Computed values

compound  symmetry  case  theory  remark  result  measured
tellurobismuthite (bismuth telluride)  -  structure relaxed with r2SCAN+rVV10  DD-r2SCANH  without spin–orbit coupling, which may invert its bands  calculated band-gap energy 0.85 eV  band gap 0.15 eV (0 K)
Ru3Sn7  Im-3m  -  r2SCAN+rVV10  -  length of lattice vector a 9.361 Å  a = 9.351 Å (Ir3Sn7 type (D8f))